First-principles data

Q: What does r2SCAN+rVV10 give for a C atom (in a molecule with no bond to the surface; bonded to 3 H and O; one of 3 alike) of intact adsorbed SiPh(OMe)3 on amorphous SiO2 with 4.1 OH per nm² (coverage 0.69 per nm²) (remark: one small patch, and a learned potential made the glass; the surface is metastable, as it has a lower form)?
A: The interatomic distance between bonded C and H atoms is 1.09 Å, the interatomic distance between bonded C and O atoms is 1.44 Å and the height along the surface normal, measured from the adsorbate-free slab's topmost heavy atom is 2.1 Å.